clean Al(111) surface, surface Al atom (bonded to 6 Al, and to Cl of the adsorbate; 0.3 Å above the adsorbate-free surface's top heavy atom) beside the adsorbed product of the step HfCl4 → HfCl3* + Cl*, coverage 0.91 per nm²
functional: PBEsol ΔSCF on r2SCAN+rVV10 geometries
remark: its lab check passed, but had no case like this; the product may have lower forms
EB(Al 2p3/2) (EF = 0, calibrated to one experimental line): 73.04 eV
XPS chemical shift of Al 2p3/2 from the substrate component: 0.39 eV

Zr(BH₄)₄(s), molecular crystal, space group P-43m, 1 formula unit per primitive cell
functional: r2SCAN+rVV10//rev-vdW-DF2
remark: the same calculation in rev-vdW-DF2 missed its lab check on differences between like compounds; melting and decomposition are ignored; the crystal has an imaginary mode
log10 of the vapor pressure in Pa at -25 °C: 2.6
log10 of the vapor pressure in Pa at 25 °C: 4.3
log10 of the vapor pressure in Pa at 75 °C: 5.6
temperature giving 1 Torr saturation vapor pressure over the solid: 238 K

gaseous ZnMe(NEt2), name: (diethylamido)(methyl)zinc
functional: binary-encounter-Bethe (BEB) theory on Hartree-Fock orbitals with an ωB97M-V threshold
remark: not checked against measurements
total electron-impact ionization cross section at 50 eV: 17.6 Å²
total electron-impact ionization cross section at 70 eV: 18.8 Å²
total electron-impact ionization cross section at 100 eV: 18.5 Å²
total electron-impact ionization cross section at 200 eV: 15.0 Å²
total electron-impact ionization cross section at 500 eV: 9.13 Å²
total electron-impact ionization cross section at 1000 eV: 5.65 Å²

the gas-phase dissociative ionization e⁻ + ZrCl2(NMe2) → ZrCl2 + NMe2⁺ + 2 e⁻
functional: r2SCAN-D4//ωB97X-D3(BJ)
remark: not checked against measurements; a ground state's spin is unsure; the ion is taken intact, though it has a lower isomer
thermodynamic energy threshold E_thr at 0 K: 12.57 eV

the gas-phase ion-pair formation e⁻ + SbH → Sb⁺ + H⁻ + e⁻
functional: r2SCAN-D4//ωB97X-D3(BJ)
remark: not checked against measurements; an atom's spin-orbit lowering may be too small
thermodynamic energy threshold E_thr at 0 K: 10.72 eV

h-boron nitride, H substituting for N
functional: HSE06
nearest-neighbour distance dNN of H (neighbour: B), charge +2: 1.43 Å
H dopant offset from the lattice site at q = +2: 0.25 Å
nearest-neighbour distance dNN of H (neighbour: B), charge 0: 1.18 Å
H dopant offset from the lattice site at q = 0: 1.44 Å
nearest-neighbour distance dNN of H (neighbour: B), charge -1: 1.17 Å
H dopant offset from the lattice site at q = -1: 1.50 Å

aluminum- and gadolinium-doped HfO₂ in the nonpolar Pbcn o-phase (3.12% and 3.12% of cation sites, respectively) with a compensating oxygen deficiency of 1.56% of the O sites, stress-free, one quasi-random Hf30AlGdO63 cell
functional: HSE06 on r2SCAN+rVV10 geometries
remark: not checked against measurements
relative energy (polar Pca2_1 phase = 0): 4.9 meV per formula unit

low-density amorphous SiO₂, one Kr atom, at one cell's bottleneck, in a ring of 9 Si and 9 O atoms, centred 2.76 Å from the nearest atom of the undisturbed glass, closest contact Kr to O 2.98 Å
functional: PBE0-D3(BJ) on r2SCAN+rVV10 geometries
remark: not checked against measurements; the glass is a bond-switching model
bottleneck energy of the easiest permeation path through the glass, relative to the permeant in vacuum: 0.09 eV
ETS − E_min for diffusion (TS: highest point of the easiest path through the glass, min: lowest-energy site): 0.38 eV

reaction Mo(N(CH3)2)3(NH2)* → Mo(N(CH3)2)2(NH2)* + N(CH3)2* on Mo/N-terminated β-Mo2N(001)
functional: optB88-vdW//rev-vdW-DF2
remark: this method puts whole depositions too far uphill
reaction energy at infinite separation of the adsorbed species: -0.14 eV

C vacancy with 4 N in place of 4 Si beside it near the interface of SiO2 on the polar faces of 4H-SiC, 3.8 Å into the 4H-SiC from interface 1, the Si face, (0001), of 4H-SiC against SiO2
functional: HSE06
remark: one site in one model
total spin magnetization in charge state +1: 1 Bohr magnetons
highest Hirshfeld atomic spin density, on C, q = +1: 0.52 Bohr magnetons

otherwise H-covered 4H-SiC(11-20), reaction PH3(g) → PH2* + H* (dissociative adsorption; PH2 goes to the Si atom and H to the C atom) at two bonded surface atoms (bare Si and bare C), 1.07 nm² cell
functional: transition-state theory on HSE06-D3(BJ)//r2SCAN+rVV10
remark: r2SCAN+rVV10 missed its lab check on barriers
log10 of the rate in s⁻¹ per unoccupied site for gas-phase reactant at 1 Torr crossing the barrier at 1100 °C: 4.4
log10 of the rate in s⁻¹ per unoccupied site for gas-phase reactant at 1 Torr crossing the barrier at 1350 °C: 4.3
log10 of the rate in s⁻¹ per unoccupied site for gas-phase reactant at 1 Torr crossing the barrier at 1600 °C: 4.2
base-10 logarithm of the rate constant (s⁻¹) at 1100 °C, with the adsorbed state as the initial state: 11.3
base-10 logarithm of the rate constant (s⁻¹) at 1350 °C, with the adsorbed state as the initial state: 11.6
base-10 logarithm of the rate constant (s⁻¹) at 1600 °C, with the adsorbed state as the initial state: 11.8

diamond cubic Si (space group Fd-3m), Au on Si's site, charge -1
functional: r²SCAN
remark: rough, as its electronic state depends on the k-points
interatomic separation r(Au-Si) for the 3 Si atoms closest to Au: 2.38 Å
Au–Si distance (4th nearest Si atom): 2.39 Å

Si substituting for Co at the asymmetric 61.9° grain boundary (1 -5 5)/(-7 -1 1) (Σ17) in fluorite CoSi2, lowest arrangement found, 1.98 antisite atoms per nm²
functional: r2SCAN + Landauer transport
remark: this method missed its lab check on pure metals' clean boundaries; includes any change in the boundary's own structure; a lower structure may exist; may not be converged
RA_doped − RA_clean: -1.326 fΩ m²

elementary step RhCl(PF₃)* → RhCl* + PF₃* on Rh(111) at an N precoverage of 6.0 nm⁻², 1.01 nm² cell
functional: r2SCAN+rVV10//rev-vdW-DF2
remark: the same calculation in rev-vdW-DF2 missed its lab check on clean surfaces' barriers; the layer rearranges into a lower form than its reference; the layer has a lower arrangement that the search missed; the slab's lower magnetic state isn't used
activation barrier for the back reaction starting from separately adsorbed products: 1.26 eV

beta-silicon nitride, interstitial Rh atom, net spin 0 μB at charge -1 and 1 μB at charge -2
functional: HSE06
remark: one charge is never the lowest (negative U)
mass-weighted displacement ΔQ between charge states -1 and -2: 2.31 amu^½ Å
maximum atomic displacement between charge states -1 and -2: 0.17 Å

unsupported 2-cation-layer (010) slab cleaved from ferroelectric o-HfO₂ (Pca21), polar axis c, bare
functional: r2SCAN+rVV10
remark: not checked against measurements
E_surf (mean of both faces): 2.19 J/m²
energy with respect to the bulk monoclinic (P21/c) phase: 1845.1 meV per cation
polymorph energy of the bulk from which the slab was cut, measured from the monoclinic (P21/c) bulk: 44.8 meV per cation
absolute difference in E_vac between the top and bottom surfaces: 0.01 eV

melt-quenched amorphous InGaZnO₄ (quench rate 270 K/ps), In atom (bonded to 4 O; 3.51 Å from the defect) at an O vacancy holding one H (charge +1; as H on metal; the missing O was bonded to 2 In, 1 Ga and 1 Zn; nearest metals In at 2.0 Å, Zn at 2.2 Å, In at 2.8 Å, Ga at 3.3 Å and Ga at 3.5 Å)
functional: r²SCAN
remark: such values missed their lab check, which had only other elements; a learned potential made the glass; includes a lasting rearrangement of the glass
indium-115 quadrupolar coupling C_Q: -156 MHz
η (EFG): 0.66

gaseous BMe2Br⁺, doublet, cation of: bromodimethylborane
functional: ωB97X-D3(BJ)
Hirshfeld charge on B: 0.25 e
lowest Hirshfeld charge on a single methyl ligand: 0.11 e
most positive sum of stockholder (Hirshfeld) atomic charges over one methyl ligand: 0.22 e
Hirshfeld charge on Br: 0.41 e
B Hirshfeld spin population: 0.08
minimum Hirshfeld spin population on a single methyl ligand: 0.02

TiCl₄ on the clean TiO₂-terminated tetragonal SrTiO₃(001) surface, coverage 0.83 per nm², intact
functional: rev-vdW-DF2//r2SCAN+rVV10
remark: not checked against measurements; partly dissociated, with a bond stretched by over 18%; the real surface's reconstruction is left out; at best metastable, as a reacted form is lower in r2SCAN+rVV10; a bond of the surface opens
adsorbate binding energy Eb (more negative = stronger binding): -2.74 eV

a-In–Ga–Zn–O with cation ratio In:Ga:Zn = 5:1:3, O vacancy (charge +1; the missing O was bonded to 2 In, 1 Ga and 1 Zn; nearest metals In at 2.1 Å, Zn at 2.3 Å, In at 2.6 Å, In at 3.2 Å and Ga at 3.2 Å)
functional: HSE06 on r2SCAN geometries
remark: not checked against measurements; a learned potential made the glass; it may ionize in a larger cell; this form is never the stable one in HSE06
rms EPR linewidth ΔB_rms (whole pattern, In, Ga and H hyperfine structure): 455.2 mT
standard deviation of the complete electron paramagnetic resonance line shape from hyperfine coupling to all indium, gallium and hydrogen nuclei but the single largest contributor: 23.2 mT
normalized participation ratio of the spin density (~170-atom cell): 0.034

In-doped Si₃Ge (P-4m2, 6.25% of Ge sites substituted, 7.5×10²⁰ cm⁻³), ordered alloy, periodic array of neutral dopants, at the undoped r2SCAN lattice, no spin-orbit coupling
functional: HSE06 on r2SCAN geometries
remark: this method missed its lab check
free-hole optical mass m_opt: 0.351 m_0
Drude plasma frequency: 1.72 eV

the gas-phase dissociation H2O2⁻ (rearranged) → HO2 + H⁻, parent molecule: hydrogen peroxide
functional: ωB97M-V//ωB97X-D3(BJ)
remark: not checked against measurements
fragmentation energy at 0 K: 3.95 eV

a-In–Ga–Zn–O with cation ratio In:Ga:Zn = 4:2:3, O atom (bonded to 2 In and 1 Ga; 2.60 Å from the defect) at interstitial H (charge +1; as a hydroxyl; nearest metals Zn at 2.4 Å, In at 2.4 Å, In at 2.7 Å, In at 2.8 Å and In at 3.0 Å)
functional: r²SCAN
remark: not checked against measurements; a learned potential made the glass; without the cell's charged background, about 0.2 eV higher per unit of positive charge; with the core hole its sign may differ
initial-state oxygen 1s core-electron binding energy minus its mean value in the film without defects: 0.10 eV
O 1s binding energy shift in the initial-state approximation, relative to the same atom without the defect: -0.02 eV

isolated neutral Ge–Rh atom pair, lowest electronic state found, relative to the separate atoms
functional: scalar-relativistic LDA
remark: not checked against measurements
interaction energy ΔE_int at 0.7 Å: 647.4 eV
interaction energy ΔE_int at 0.8 Å: 392.6 eV
interaction energy ΔE_int at 0.9 Å: 244.6 eV
interaction energy ΔE_int at 1 Å: 153.0 eV
interaction energy ΔE_int at 1.1 Å: 94.17 eV
interaction energy ΔE_int at 1.2 Å: 56.19 eV

clean Mo(110) surface, reaction C6H13* + H2 → C6H14 + H* at a full inhibitor layer of hexanethiol (bound by HexSH → C6H13* + S* + ½ H2; 2.6 per nm²), 1.54 nm² cell, gas at 10 Pa
functional: transition-state theory on r2SCAN+rVV10
remark: this method missed its lab check on layers' densities and losses
Arrhenius Ea of the reaction from the adsorbed state at 250 °C: 0.13 eV
log10 of the frequency factor for reaction of the adsorbed molecule in s⁻¹ at 250 °C: 10.1
log k (base 10, k in s⁻¹) for the surface reaction from the adsorbed state at 250 °C: 8.8
log10 of the rate constant of the reverse reaction in s⁻¹ at 250 °C: 4.1
Ea,des of the gaseous product at 250 °C (Arrhenius): 0.58 eV
log10 of the attempt frequency for desorption of the volatile product in s⁻¹ at 250 °C: 16.3

polar orthorhombic Hf₀.₅Zr₀.₅O₂ (space group 29) with cation-site Mg at 3.12% and compensating O vacancies on 1.56% of the O sublattice, (001) film at -1% biaxial strain, one quasi-random Zr16Hf15MgO63 cell, uniform polarization reversal through the tetragonal structure
functional: r²SCAN
remark: the same calculation in r2SCAN+rVV10 missed its lab check; real films switch at far lower fields
intrinsic coercive field for forward switching, from the steepest slope of the energy path: 11.3 MV/cm
Ec,int from the path's maximum slope, backward direction: 10.7 MV/cm

a-In-Ga-O (cation ratio In:Ga = 3:1), In atom (bonded to 6 O at 2.07 to 2.40 Å), defect-free, quenched sample 3
functional: LAK on r2SCAN geometries
remark: such values missed their lab check, which had only other elements; a learned potential made the glass
indium-115 quadrupolar coupling C_Q: 202 MHz

NH₃ adsorbate on TaSi₂(101̄2), Si-terminated
functional: detailed balance with unit sticking on optB88-vdW//rev-vdW-DF2
remark: the same calculation in rev-vdW-DF2 missed its lab check on binding energies
log10 k_des(200 °C) in s⁻¹: 7.8
log10 k_des(300 °C) in s⁻¹: 9.1
log10 k_des(400 °C) in s⁻¹: 10.1

gas-phase dissociative electron attachment e⁻ + InCl2(SMe) → InCl2⁻ + SMe
functional: ωB97M-V//ωB97X-D3(BJ)
remark: not checked against measurements
thermodynamic energy threshold E_thr at 0 K: -0.51 eV

gaseous BF2(NH3)⁺, singlet, cation of: amminedifluoroboron
functional: ωB97X-D3(BJ)
remark: a structure keeps a stray imaginary mode
E_ZPE: 1.366 eV
ω_max (harmonic): 3491 cm^-1

isolated neutral Zr–Hg atom pair, lowest electronic state found
functional: scalar-relativistic r2SCAN
energy of the next electron configuration found above the lowest at 0.35 Å separation: 0.47 eV
energy of the next electron configuration found above the lowest at 0.45 Å separation: 0.09 eV
energy of the next electron configuration found above the lowest at 0.5 Å separation: 0.42 eV
energy of the next electron configuration found above the lowest at 0.6 Å separation: 0.21 eV
energy of the next electron configuration found above the lowest at 0.7 Å separation: 0.20 eV
energy of the next electron configuration found above the lowest at 0.8 Å separation: 0.04 eV

lone silver adatom on suspended monolayer 1H-WSe₂ with a tungsten monovacancy, where it lands from above
functional: r2SCAN+rVV10
remark: this method missed its lab check
signed height from the midplane of the layer, positive above: 0.15 Å